Computed values

| crystal | symmetry | method | remark | result |
|---|---|---|---|---|
| KMnP | P4/nmm, No. 129 | r²SCAN | - | mean spins with what they induce (Mn) 4.52 μB |
| Sr2YGaCr2O7 | Ima2, No. 46 | r²SCAN | - | mean spins with what they induce (Cr) 3.48 μB |
| Na2UMoO6 | P21/c, No. 14 | r²SCAN+U | - | mean spins with what they induce (Mo) 2 μB |
| ZnAlCrS4 | Imma, No. 74 | r²SCAN | - | mean spins with what they induce (Cr) 3 μB |
| Bi2NiMnO6 | C2/c | r²SCAN+U | - | mean spins with what they induce (Ni) 2 μB; mean spins with what they induce (Mn) 3 μB |
| K4CoMo4O15 | P-1, No. 2 | r²SCAN+U | - | mean spins with what they induce (Co) 3 μB |
| Suzuki phase Na6MnCl8 | - | r²SCAN+U | - | mean spins with what they induce (Mn) 5 μB |
| K2CuCl4·2H2O | P42/mnm | r²SCAN+U | - | mean spins with what they induce (Cu) 1 μB |
| BaV2P2 | I4/mmm, No. 139 | r²SCAN | - | mean spins with what they induce (V) 1.1 μB |
| SrEuI4 | P2/m, No. 10 | r²SCAN+U | - | mean spins with what they induce (Eu) 6.96 μB |
| Ag4HfF10 | I4/m, No. 87 | r²SCAN | - | mean spins with what they induce (Ag) 0.50 μB |
| B20 iron monogermanide | P213, No. 198 | r²SCAN | With all its spins parallel, the crystal lies 16 meV per spin above this order in r2SCAN, which is far more than in the model. So its spins don't follow the model, and none of these values can be relied on | mean spins with what they induce (Fe) 2 μB |